DFT results

Crystal  Symmetry  Functional  Electronic part of the relative permittivity at the r²SCAN level
BaSrB2O5  P4/nbm  r²SCAN  3.17